Computed values

W4S5Te3 (Pm) (at 1 GPa) was studied in PBE+D3(BJ), where its cell parameter a equals 5.635 angstrom, its lattice parameter b equals 3.263 angstrom, its lattice constant c equals 12.75 angstrom, its ρ_calc equals 9.057 g cm⁻³, its mean nearest-neighbor separation equals 2.486 angstrom and its shortest W–neighbor distance in the first coordination shell equals 2.387 angstrom.
K2NaAlF6 (Fm-3m) (+2% biaxial strain in the (111) plane) was studied in PBE+D3(BJ), where its electron band mass equals 0.54 mₑ.
CaLu2ZrCu4 (R-3m) was studied in MACE-MPA-0 (machine-learned potential), where its average volume per atom equals 19.8 Å³/atom.
MnFe2Pt3 (P4/mmm) was studied in PBE, where its formation energy per atom equals -0.26 eV/atom.
Within PBE, NiCo2FeB2 (Cm, #8) ((001) biaxial strain, ε = +1%) is found to have a lattice strain Δd/d0 of the (001) planes of -1.062 %.
Fe6V7 (R-3m, #166) (same cell size and shape as Ta7Fe6) was studied in PBE (remark: doubtful), where its electronic DOS in a window of about ±0.4 eV centered on the Fermi energy equals 1.272 states/eV per atom, its degree of spin polarisation around EF equals 5.66 % and its largest atomic spin magnetic moment equals 1.812 μ_B.
Within MACE-MPA-0 (machine-learned potential), a 2D sheet of NbS2 is found to have a lowest zone-center optical phonon frequency (negative if imaginary) of 182.5 cm⁻¹.
β-Si3N4 (+4.5% strain along [11-20], no Poisson relaxation) was studied in PBE (remark: doubtful), where its elastic strain energy equals 25.93 meV per atom.
Te2MoO9 (P4/mmm, #123) was studied in PET-OMat-S (machine-learned potential), where its average volume per atom equals 13.9 Å³/atom.
Au2Li (P-3m1, #164) was studied in PET-OMAD-S (machine-learned potential) (remark: without LO-TO splitting), where its highest Γ-point phonon frequency equals 421 cm⁻¹.
NbTaP2 (Imm2, #44) (-0.5% [100] uniaxial strain) was studied in PBEsol, where its elastic strain energy equals 0.331 meV per atom and its stress along the uniaxial loading direction (positive for tension) equals -1.339 GPa.
Within LDA, In2PAs (P-4m2, #115) ((001) biaxial strain, ε = +2.25%) is found to have an average volume per atom of 26.7 Å³/atom.